DFT results

Compound	Space group	Case	Theory	Remark	Result
Pd2Pt3Ni2	#107	-	PBEsol+DMFT	-	calculated bandgap energy 0.00 eV
Ba2C2Cl	#15	-	HSE06 hybrid DFT	-	density of states within about 0.2 eV of the Fermi energy 0.343 states/eV per atom
Ta2V2Cr7WMo4	#121	-	r2SCAN meta-GGA	-	atomic volume 13.8 A^3/atom
RaPtCl6	#166	-	r2SCAN meta-GGA	doubtful	m_e* 0.63 m₀
KLiMnO2	C2/m	spins alternating (010) planes	DFT (PBEsol)	-	highest spin magnetic moment among all atomic sites 3.920 μB; ΔE vs. FM start -2.24 meV per Mn atom
Y2Ni3SnGe4	#115	in the Y2Ni3AlGe4 lattice	HSE06 hybrid DFT	-	density of states within about 0.2 eV of the Fermi energy 0.246 states/eV per atom
Ba3FeTa2O9	P-3m1	+1.5% biaxial strain in the (0001) plane	r2SCAN+rVV10	doubtful: the cells may be in different spin or electronic states, so their differences needn't come from the stated change	highest spin magnetic moment among all atomic sites 3.631 μB; strain energy per atom -1.231 meV/atom; mean in-plane stress σ_∥ (positive = tensile) 3.126 GPa
Ti3Cu2In3	#189	-	DFT-LDA	-	density of states within about 0.2 eV of the Fermi energy 0.922 states/eV per atom; highest spin magnetic moment among all atomic sites 0.000 μB